First-principles data

SiC (space group Amm2), neutral v$_{C}$ defect (next to 4 Si), C-rich limit, 48-atom supercell | PET-OMat-S (machine-learned potential) | defect formation energy 1.93 eV
strontium lanthanum silver germanide (SrLaAg$_2$Ge$_2$) (space group P$\bar{3}$m1), (11$\bar{2}$0) face, 4.5 Å thick | EV93 (remark: doubtful) | DOS within ~0.2 eV of E$_F$ 0.793 states/eV per atom
ordered Hf$_2$Mo$_{0.25}$W$_{0.75}$Pb (space group I4/mmm) | GGA-PBEsol | DOS within ~0.4 eV of E$_F$ 0.512 states/eV per atom | ΔE$_{mix}$ vs. P4/mmm Hf$_2$MoPb and P4/mmm Hf$_2$WPb -0.109 meV atom⁻¹
ordered Hf$_{0.25}$Zr$_{0.75}$ (space group Pmm2) | mBEEF | DOS within ~0.4 eV of E$_F$ 1.021 states/eV per atom
Sc-Ga compound Sc$_3$Ga (space group Pm$\bar{3}$m), neutral O$_{i}$ defect, Sc-rich limit, 32-atom supercell | GGA-PBEsol | defect formation energy -6.47 eV
Au-Cu-In compound AuCu$_3$In (space group Imma), (001) face, 12.7 Å thick | GAM | work function φ 4.08 eV
Sr-Mg-In compound Sr$_8$MgIn$_2$ (space group Immm), (001) face, 16.1 Å thick | HSE | DOS within ~0.2 eV of E$_F$ 0.469 states/eV per atom
Mo-Ni-Ga compound MoNi$_{14}$Ga (space group P4/mmm), neutral v$_{Ni}$ defect (site 1 of 5), 32-atom simulation cell | GGA-PBEsol | DOS within ~0.4 eV of E$_F$ 1.286 states/eV per atom | spin polarisation in the vicinity of the Fermi level -35.98 % | total magnetic moment per cell 9.021 μB | maximum spin magnetic moment on a single atom 0.771 μB
ordered HfNiSi$_{0.5}$Ge$_{1.5}$ (space group Pm) | r²SCAN | DOS within ~0.4 eV of E$_F$ 0.274 states/eV per atom | ΔE$_{mix}$ vs. Cmcm HfNiSi$_2$ and Cmcm HfNiGe$_2$ 8.266 meV atom⁻¹
ordered In$_{0.75}$Al$_{0.25}$P$_{0.75}$Sb$_{0.25}$ (space group Cm), neutral P$_{Al}$ defect, relative to the pure elements, supercell of 32 atoms | HSE (remark: doubtful: it includes the strain energy of another functional's geometry) | defect formation energy 2.67 eV
Ti-Pt-Ga compound TiPt$_2$Ga (space group Pmmn) | r2SCAN+SOC | DOS within ~0.4 eV of E$_F$ 0.527 states/eV per atom
Sn2SSe2Te (space group C2/m) | HSE | calculated maximum bandgap in the neighbourhood of the Fermi energy 0.380 eV | calculated energy separation between the highest filled and lowest empty states 0.380 eV
iron cobalt nickel boride (Fe$_4$CoNi$_3$B$_4$) (space group Amm2) | GGA-PBEsol | ΔH$_f$ -0.33 eV atom⁻¹
Ta5CdSe12 (space group P3), close pair | HSE06+D3(BJ) (remark: doubtful: it includes the strain energy of another functional's geometry) | pair interaction energy (negative = attractive) -0.175 eV
W-Ru-Zn compound WRu$_2$Zn (space group Fm$\bar{3}$m), neutral v$_{W}$ defect, 32-atom simulation cell | r²SCAN | mean outward relaxation of the nearest neighbours around the defect 0.013 Å | largest host-atom relaxation distance 0.045 Å
Ba3Sc2ZrO9 (space group P-3m1), Lu substituting for Sc, 1 in 4 | r²SCAN | a-axis length 5.947 Å | unit cell dimension c 7.304 Å | doped-site bond distance d$_{avg}$, averaged over the 6 nearest neighbours 2.157 Å | change in cell volume per atom 1.395 %
La3Rh9B2Ge (space group P-3m1), neutral B interstitial, 30-atom cell | r2SCAN+rVV10+SOC | DOS within ~0.4 eV of E$_F$ 0.341 states/eV per atom
indium tin telluride (InSn$_2$Te$_3$) (space group P$\bar{3}$m1), (11$\bar{2}$0) face, 6.6 Å thick | HSE | calculated bandgap 0.00 eV
hafnium iridium germanide (HfIrGe) (space group Pnma), (100) face, 9.7 Å thick | GGA-PBEsol | DOS within ~0.2 eV of E$_F$ 0.488 states/eV per atom
Ca2Mg3Ir (space group P63/mmc), La substituting for Ca, 1 in 12 | r²SCAN | substitution energy E$_{sub}$ -0.19 eV
barium rhodium silicide (BaRh$_2$Si$_9$) (space group P$\bar{1}$), neutral v$_{Rh}$ defect (site 2 of 2), relative to the pure elements, supercell of 48 atoms | r2SCAN+SOC (remark: doubtful: it includes the strain energy of another functional's geometry) | defect formation energy 4.83 eV
MgSc2Pt2 (space group P4/mbm), neutral Sc vacancy, 30-atom cell, from the pure elements | GGA-PBEsol | defect formation energy 3.34 eV
4H-Ge, Te$_{Ge}$ defect (site 2 of 2), 1-in-72 replacement | HSE (remark: doubtful: it includes the strain energy of another functional's geometry) | substitution energy E$_{sub}$ 1.68 eV
B4PAs2Sb (space group R3m), (11-20) surface, 8.5 Å film | r2SCAN+rVV10 | specific surface energy 1.56 J/m2
Cu4Si2TeSe5 (space group P1) | HSE | ΔH$_f$ -0.38 eV atom⁻¹
Ba2LaRuO6 (space group R-3), W substituting for Ba, 1 in 8 | HSE (remark: not the ground state) | calculated maximum bandgap in the neighbourhood of the Fermi energy 1.717 eV | calculated energy separation between the highest filled and lowest empty states 1.717 eV | total magnetic moment per cell 8 μB | maximum spin magnetic moment on a single atom 1.559 μB
NaInSi$_2$O$_6$ (001) surface (space group C2/c), 10.3 Å thick | HISS | electron affinity (EA) 3.52 eV
cadmium mercury telluride (Cd$_2$HgTe$_3$) (space group Imm2), (010) face, 6.9 Å thick | Stillinger-Weber (force field) | specific surface energy 0.59 J/m2
magnesium hafnium tin oxide (Mg$_4$HfSnO$_8$) (space group F$\bar{4}$3m) | r²SCAN | a-axis length 8.588 Å
Y-Ni-Tl compound YNi$_3$Tl$_2$ (space group Cmmm) | r²SCAN | DOS within ~0.4 eV of E$_F$ 0.872 states/eV per atom
KMgSbBr5Cl (space group P1) | HSE | ΔH$_f$ -1.36 eV atom⁻¹
InAl9Sb10 (space group P1) | r2SCAN+D3(BJ)-ATM | calculated maximum bandgap in the neighbourhood of the Fermi energy 1.373 eV | calculated energy separation between the highest filled and lowest empty states 1.373 eV